Calculated properties

compound; symmetry; case; method; remark; largest single-site spin moment (m_max) [μB]
NdZnAsO(100); P4/nmm; 8.0 Å film; GGA-PBEsol; doubtful: the result may have an error that comes from the set-up or the analysis; 2.913
VO2; P-1; (100) surface, 4.6 Å film; HSEsol; -; 0.801
RbCaVCl₆; P312; -; mBEEF; -; 1.986
Mg₆CoNiO₈; P4/mmm; -; PBEsol+U; -; 2.681
SrMn₂F₆(010); C2/m; 8.1 Å film; r²SCAN; not the ground state; 4.393
Na2AgCl3; I4/mmm; neutral Na vacancy, 30-atom cell; r2SCAN+D4; -; 0.130
CuI2O6; P21; -; r²SCAN; -; 0.703
Mn₅PtNi₆; Pmmm; -; HISS; -; 4.130
SrNiTeO₆(112̄0); P312; 5.0 Å film; GGA-PBEsol; -; 0.903
Cs₂HfBrI₅; I4mm; neutral H interstitial defect (Hᵢ), 36-atom cell; AM05; -; 0.249
rhombohedral KNbO₃; R3m; Mn substitutional on Nb (Mn_Nb), 1 in 7; r²SCAN; -; 2.734
β-Pu₂O₃(101̄1); -; 8.5 Å film; vdW-DF2; -; 5.043